| Compound | Case | Method | Remark | ΔBE(In 3d) relative to the In mean in the defect-free film [eV] |
|---|---|---|---|---|
| amorphous InGaZnO4 | In atom (with a share of the trapped electrons; neighbours O at 2.17, 2.19, 2.26, 2.37 and 2.55 Å; nearest metal Ga at 2.79 Å; 3.07 Å from the defect) at interstitial H (charge -1; as a hydroxyl; nearest metals Ga at 2.6 Å, Zn at 2.6 Å, Zn at 2.8 Å, In at 2.9 Å and In at 3.1 Å) | LAK ΔSCF on r2SCAN geometries | not checked against measurements; a learned potential made the glass; metals trap two of the electrons, and in HSE06 such forms are almost never as stable as charge +1; without the cell's charged background, about 0.2 eV higher per unit of positive charge | 0.00 |